{"compound": "hexagonal La2O3", "system": "yttrium on the lanthanum site (Y_La), charge -1, spin 1/2, about Cs symmetry, nucleus: Y with 7 O at 2.22 to 2.95 Å, part of the defect, 5.22 Å from the atom with the most spin", "method": "DD-PBE0 on HSE06 geometries", "remark": "the defect's images may have set the spin's place", "N↑ − N↓ in the atom's Voronoi cell [electrons]": 0.062}
{"compound": "non-crystalline Ta3N5", "system": "reaction Ta-N + HCl → Ta-Cl + H-N of one molecule with one Ta-N bond, one representative scissile bond (2.12 Å), attacked Ta centre bound to 6 N, leaving-group N bound to 4 Ta at 88°, 99° and 171° to the scissile bond", "method": "r²SCAN+rVV10", "remark": "a learned potential made the glass; other bonds change too; the molecule splits at another bond first; the attacked bond doesn't fully break", "zero-point energy correction to the reaction energy (relative to the free gas and the empty glass) [eV]": 0.16}